DFT results

Formula, Symmetry, System, Method, Remark, Result
CsCl-type CuPd, -, "+2% biaxial strain in the (001) plane, other dimensions held", AM05, -, lowest zone-center optical phonon frequency (negative if imaginary) 196.4 cm^-1
Al4Sb3As, P-43m, -, r2SCAN meta-GGA, -, conduction-band effective mass 0.18 m0
titanium monosilicide (TiSi), "Cmmm, #65", -, DFT (PBE), without LO-TO splitting, highest-frequency Γ mode without LO–TO splitting 352 cm^-1
sodium scandium tetrafluoride (NaScF4), "R-3m, #166", -, DFT-LDA, -, E_f -3.77 eV atom⁻¹